Computed values

one N atom replacing one O atom in amorphous In-Ga oxide (In:Ga atomic ratio 2:1), O site, original bond lengths 1.90 Å (Ga), 2.03 Å (In), 2.18 Å (In)
functional: HSE06 hybrid DFT
remark: a learned potential made the glass; not checked against measurements, and a related check on crystals missed; one site in one model
ΔE for filling V_O with ½N2 (q = 0 → -1, EF = E_CBM, negative if favorable): 1.57 eV
ΔE for filling V_O with ½N2 (q = +2 → -1, EF = E_CBM, negative if favorable): 1.96 eV

BaSnO3 (perovskite), (111) film biaxially strained by +2%, R-3c structure, pseudo-cubic cell with a ≤ b ≤ c, single domain, clamped at constant strain, 0 K
functional: DFT-LDA
remark: not checked against measurements; functionals give different space groups
lowest principal value of the static dielectric constant κ: 20.5
intermediate principal value of the static permittivity tensor: 21.6
static dielectric constant κ along the highest-permittivity principal axis: 21.7

hydrogenated amorphous silicon-carbon alloy (a-SiC:H) with 42 at.% H (model composition Si40C44H60), reaction Si-C + H2O → Si-OH + H-C of one molecule with one Si-C bond, scission of one typical 1.86 Å bond, first shell of attacked Si: 1 H + 3 C, of departing C: 4 Si, Si–C–Si angles involving this bond 95°, 104° and 109°
functional: r2SCAN+rVV10
remark: the glass is a bond-switching model
ZPE correction to the energy of the reactant complex (relative to the isolated molecule and pristine glass): 0.08 eV
ZPE(TS) − ZPE(free gas) − ZPE(empty glass): -0.02 eV
ΔZPE of reaction (vs. free molecule + bare glass): 0.08 eV

porous OSG low-k dielectric (SiCOH) with Si:CH3 = 3:2 (represented by Si27C18O45H54), one Ne atom, at one supercell's bottleneck, with a closest Ne–H contact of 2.71 Å and its centre 2.69 Å from the nearest atom of the empty host
functional: r2SCAN+rVV10
remark: not checked against measurements; the glass is a bond-switching model; a lower path may be missing; the top is approximate, as no saddle converged
permeation activation energy EP (maximum along the most favorable pathway through the glass, measured from the free gas): -0.05 eV
migration barrier from the lowest-energy site to the highest saddle point on the most favorable path through the glass: 0.07 eV
ZPE-corrected minus uncorrected permeation barrier: 0.00 eV

In-Ga-Zn oxide (amorphous, 2:1:1 metal atomic ratio), O atom (neighbours Ga at 1.83 Å (which has 4 O), Zn at 1.94 Å (4 O), In at 2.10 Å (5 O); 3.05 Å from the defect) at an O vacancy (charge +2; the missing O was bonded to 1 In, 2 Ga and 1 Zn; nearest metals Ga at 2.1 Å, Ga at 2.2 Å, In at 2.7 Å, Ga at 3.0 Å and Zn at 3.1 Å)
functional: LAK with a full core hole on r2SCAN geometries
remark: such values missed their lab check; a learned potential made the glass; includes a lasting rearrangement of the glass
O K-edge NEXAFS onset shift referenced to the same atom without the defect: -0.02 eV
shift in the center of gravity of the O K-edge absorption relative to the same atom without the defect: 0.03 eV

cubic O3Sc2, substitutional aluminum on the scandium site (Al_Sc), substitutional site 8a, coordination number 6 with O ligands, mean bond length at the site 2.12 Å
functional: r2SCAN with HSE06 band edges
maximum stable charge state, q_max: 1 e
minimum stable charge state: 0.00 e

NH3-covered Rh(111), A = 1.01 nm²
functional: rev-vdW-DF2
work function at a coverage of 1.0 per nm²: 4.49 eV
mean Bader charge per adsorbate at 1.0 per nm²: 0.19 e
work function at a coverage of 2.0 per nm²: 3.75 eV
mean Bader charge per adsorbate at 2.0 per nm²: 0.16 e
work function at a coverage of 3.0 per nm²: 3.20 eV
mean Bader charge per adsorbate at 3.0 per nm²: 0.13 e

amorphous In-Ga oxide (In:Ga = 1:1), O atom (bonded to 3 Ga at 1.83 to 2.05 Å) (the higher in coupling of 2 such), defect-free, quenched sample 3
functional: r2SCAN with semicore states
remark: such values missed their lab check; a learned potential made the glass
electric quadrupole coupling constant C_Q of the O-17 nucleus: 4.92 MHz

otherwise H-covered Si(001)-2×1, band of the rock of SiH3 bonded to Ge (2 modes per cell) at the reacting site after the step SiH3CH3(g) → SiH3* + CH3* (at neighbouring atoms of two dimers in one row (bare Ge and bare Ge)), 2.4 nm² cell
functional: r2SCAN+rVV10
remark: not checked against measurements; this method's intensities are noisy on Si and Ge, and weak ones by twofold or more; the product may have lower forms
per-cell infrared absorption intensity for light polarized normal to the surface: 1.3 km/mol

In-Ga-Zn oxide (amorphous, 1:1:4 metal atomic ratio), O atom (of a hydroxyl; neighbours Zn at 2.06 Å (which has 3 O), In at 2.27 Å (6 O), In at 2.34 Å (6 O); H at 0.968 Å; 0.97 Å from the defect) at interstitial H (charge -1; as a hydroxyl; nearest metals Zn at 2.3 Å, In at 2.6 Å, Ga at 2.7 Å, In at 2.8 Å and Ga at 2.8 Å)
functional: r2SCAN ΔSCF
remark: a learned potential made the glass; it may ionize in a larger cell; metals trap two of the electrons, and in HSE06 such forms are almost never as stable as charge +1; without the cell's charged background, about 0.2 eV higher per unit of positive charge
XPS chemical shift ΔEb of the O 1s level relative to its mean in the defect-free film: 1.45 eV

gas-phase ion-pair formation e⁻ + ZrCl(OMe)2 → Zr(OMe)2⁺ + Cl⁻ + e⁻
functional: r2SCAN-D4//ωB97X-D3(BJ)
remark: not checked against measurements
thermochemical threshold at 0 K: 7.60 eV

unsupported (111) thin film of fluorite-structured CeO2 (Fm-3m) with 5 cation layers, 3 H2O adsorbed on each surface per 51 Å² cell
functional: r2SCAN+rVV10
remark: not checked against measurements; sensitive to the arrangement of H
effective coordination number in cation layer 1, counted from the surface with the higher vacuum level: 7.3
effective coordination number in cation layer 2, counted from the surface with the higher vacuum level: 8.0
effective coordination number in cation layer 3, counted from the surface with the higher vacuum level: 8.0
effective coordination number in cation layer 4, counted from the surface with the higher vacuum level: 8.0
effective coordination number in cation layer 5, counted from the surface with the higher vacuum level: 7.2

NTi (Fm-3m), one B atom captured by the Ti monovacancy, nearest neighbors of B: 3 N
functional: PBEsol on rescaled r2SCAN geometries
remark: not checked against measurements
Eb of interstitial B to the vacancy (no ZPE, Eb > 0 for attraction): 3.90 eV
B–vacancy binding energy (relative to interstitial B, positive for attraction, with r2SCAN ZPE correction): 3.88 eV

W in place of one Si atom in the top plane of the Si-terminated TaSi2(10-12) surface
functional: rev-vdW-DF2
remark: this method missed its lab check on pure metals
E_sub (W replacing Si, solid W and Si as references): 3.04 eV
E_seg (vs. equivalent site 4.2 Å deep, negative when this site is preferred): 0.71 eV

quartz-type GeO2, diffusion of the N_O-V_O complex, path: the lowest for long-range travel, charge -1
functional: r2SCAN meta-GGA
remark: a rival form or path lies close; depends on the cell's size; not checked against measurements
lowest principal value of the migration dipole tensor, P_saddle − ⟨P_ground⟩ with the ground state averaged over its orientations (positive when it dilates the lattice): -3.7 eV
intermediate principal value of the saddle-point elastic dipole tensor relative to the orientation-averaged ground state (positive = expansive): 3.8 eV
largest principal value of the saddle-point elastic dipole tensor relative to the orientationally averaged ground-state dipole tensor (positive for lattice expansion): 10.2 eV

adsorbate-free Ir(111), surface Ir atom (bonded to 9 Ir, and to Cl of the adsorbate; level with the adsorbate-free surface's top heavy atom; one of 6 alike) beside reacted Cl2 (split into 2 × Cl (on Ir)), coverage 0.98 × 10¹⁴ cm⁻²
functional: r2SCAN ΔSCF on r2SCAN+rVV10 geometries
remark: other products may be lower
Fermi-referenced Ir 4f7/2 XPS binding energy calibrated to a single measured peak: 60.46 eV
iridium 4f7/2 core-electron binding energy shift (ΔCEBE) from the same level in the substrate: -0.35 eV
initial-state component of the Ir 4f7/2 binding energy shift with respect to the substrate line: -0.35 eV
final-state (screening) contribution to the Ir 4f7/2 binding energy shift from the substrate line: 0.00 eV

zinc-blende GeSi, manganese interstitial (Mn_i), growth conditions chosen to minimise the dopant's formation energy, Mn chemical potential -0.83 eV referenced to the element
functional: r2SCAN with HSE06 band edges
remark: a lower state may be missing; not checked against measurements
formation energy (charge +2, Fermi level at VBM): 1.83 eV
formation energy (charge +1, Fermi level at VBM): 2.07 eV
formation energy (charge 0, Fermi level at VBM): 2.78 eV
formation energy (charge -1, Fermi level at VBM): 3.94 eV
defect formation energy at mid-gap: 2.61 eV

wurtzite GaN with Sc on 16.7% of the cation sites, stress-free, one quasi-random Ga40Sc8N48 cell, uniform polarization reversal through the layered hexagonal structure
functional: r2SCAN meta-GGA
½ΔP on switching, c-axis component: 125.7 μC cm⁻²

interfacial Zn in the Cu(111)/Ta-TaN(0001) coincidence interface (Ta-terminated TaN, WC structure type), substitutional at the Cu site under greatest compression, 0.66 nm² per solute, 4:3 supercell matching, rotation 30°, in-plane strain in TaN of -0.6% and -0.6%
functional: r2SCAN meta-GGA
remark: not checked against measurements; an idealized interface, with no sites tried inside the TaN
segregation energy relative to a substitutional site in bulk Cu (negative = favorable segregation): -0.02 eV

SiO2(101) (α-cristobalite, single SiOH: 4.9 nm⁻²), C atom (in C4H8O; bonded to H, O and C, and to O of the surface) of reacted butanal (turned into C4H9O2 (with OH from the slab, on Si)), coverage 0.61 × 10¹⁴ cm⁻²
functional: r2SCAN ΔSCF on r2SCAN+rVV10 geometries
remark: not checked against measurements; other products may be lower
core-level C 1s binding-energy shift (relative to C bonded to H, O and C in gaseous butanal): -0.04 eV
initial-state part of the C 1s shift (relative to C bonded to H, O and C in gaseous butanal): 1.09 eV
final-state (screening) part of the C 1s shift (relative to C bonded to H, O and C in gaseous butanal): -1.13 eV

gas-phase reaction CoBr2 → CoBr + Br
functional: PBE0-D3(BJ)
BDE at 298 K: 356.5 kJ/mol
reaction entropy at a temperature of 298 K and a pressure of 1 bar: 123 J/(mol K)

In-Ga-Zn oxide (amorphous, 2:2:1 metal atomic ratio), Zn atom (with a share of the trapped electrons; neighbours O at 1.95, 2.12 and 2.29 Å; nearest metal Zn at 2.50 Å; 2.57 Å from the defect) at interstitial H (charge -1; as a hydroxyl; nearest metals Ga at 2.4 Å, Zn at 2.6 Å, Zn at 2.6 Å, In at 2.8 Å and Ga at 2.9 Å)
functional: LAK on r2SCAN geometries
remark: such values missed their lab check; a learned potential made the glass; it may ionize in a larger cell; metals trap two of the electrons, and in HSE06 such forms are almost never as stable as charge +1
nuclear quadrupole coupling constant C_Q of ⁶⁷Zn: -29.4 MHz
asymmetry parameter η of the electric field gradient tensor: 0.64

O interstitial in amorphous Ga-Zn-O (Ga:Zn = 5:1), charge -2, as an oxide ion, with O bonded to Ga at 1.85 Å, Ga at 1.86 Å, Zn at 1.88 Å
functional: r2SCAN meta-GGA
remark: a learned potential made the glass
highest harmonic wavenumber of the defect with the host atoms frozen: 711 cm^-1
atoms-in-molecules (AIM) charge on that oxygen atom: -1.31 e

silyl-transfer reaction BCl3 + Si2H6 → BCl2SiH3 + SiH3Cl in the gas phase
functional: ωB97M-V//ωB97X-D3(BJ)
remark: not checked against measurements
enthalpy change of the reaction at 298 K: 1.4 kJ/mol
reaction free energy ΔG at 100 °C and 1 bar: -9.8 kJ/mol
reaction free energy ΔG at 200 °C and 1 bar: -12.3 kJ/mol
reaction free energy ΔG at 300 °C and 1 bar: -14.6 kJ/mol
reaction free energy ΔG at 400 °C and 1 bar: -16.9 kJ/mol

solid Al(C8H13O3)3 (C8H13O3 has SMILES CC([O-])=CC(=O)OC(C)(C)C), molecular crystal, space group P21/c, 4 formula units per primitive cell
functional: PBE0-D4//rev-vdW-DF2
remark: the same calculation in rev-vdW-DF2 missed its lab check on differences between like compounds; the volume may be wrong, to judge by measurements
static sublimation energy without vibrational contributions: 132.7 kJ/mol
enthalpy of sublimation at 298 K, estimated as the static sublimation energy minus 2RT: 127.7 kJ/mol
D4 London dispersion contribution to the sublimation energy (no vibrations): 168.4 kJ/mol

the reaction CH2C(CH2)N* → CH2CN* + CH2* on Ni/Si-terminated NiSi(111) precovered with 13.0 Si per nm², 1.16 nm² cell
functional: optB88-vdW//rev-vdW-DF2
remark: not checked against measurements
reaction energy E_rxn, non-interacting separate adsorbates: 0.11 eV

monoclinic O2Zr (P2_1/c), hydrogen interstitial complexed with a native oxygen interstitial (H_i–O_i), charge +1, at a 3-fold site of O, C1 symmetry, local vibrational mode: the 3rd highest of 3, a bend or wag of H across its bond to O
functional: HSE06 at r2SCAN's lattice
harmonic wavenumber: 926 cm^-1

an O vacancy with added NH near the interface of amorphous SiO2 on amorphous InGaZnO4 (model 2), 0.5 Å into the amorphous InGaZnO4 from interface 2
functional: r2SCAN meta-GGA
remark: one site in one model; a metastable level in HSE06; the glass itself may hold the carrier; the passivant doesn't stay bonded at the defect; the same calculation in HSE06 missed its lab check
E(+1/0) − EV, with EV of amorphous InGaZnO4: 0.16 eV

aqueous speciation reaction [Hf(OH)4(H2O)2] + HF = [HfF(OH)3(H2O)2] + H2O
functional: DLPNO-CCSD(T)/CBS//B3LYP-D4 plus ωB97M-V/SMD solvation with no outer waters
remark: not checked against measurements, and ωB97M-V/SMD's mean absolute error on binding constants is 8.1 log units
log K at 25 °C: 12.1

In-Ga-Zn oxide (amorphous, 1:4:1 metal atomic ratio), O atom (bonded to 4 Ga; 2.81 Å from the defect) at an O vacancy holding two H (charge 0; as two H on metals; the missing O was bonded to 3 Ga; nearest metals Ga at 1.8 Å, Ga at 2.0 Å, Ga at 2.4 Å, Ga at 2.8 Å and Zn at 3.2 Å)
functional: r2SCAN meta-GGA
remark: such values missed their lab check; a learned potential made the glass
electric quadrupole coupling constant C_Q of the O-17 nucleus: 2.55 MHz
asymmetry parameter η of the electric field gradient tensor: 0.86

HfO2 (Pca21), Mg on Hf's site next to a vacancy of O, in its lowest form at each charge
functional: DD-r2SCAN
remark: not checked against measurements
(0/-1) acceptor level above the valence band: 4.88 eV
pressure derivative of the (0/-1) level position above the valence-band maximum: 1 meV/GPa
pressure coefficient of the energy separation from the (0/-1) level up to the CBM: 10 meV/GPa

gas-phase dissociative electron attachment e⁻ + HNEtMe → C2H5⁻ + NHMe, parent molecule: ethylmethylamine
functional: PBE0-D3(BJ)//ωB97X-D3(BJ)
remark: not checked against measurements
thermochemical threshold at 0 K: 3.70 eV